Co₄Fe₃, thin film exposing the (001) face, about 10 Å thick ({100} on the underlying cubic axes); GGA-PBEsol; net magnetization 2.12 μB per atom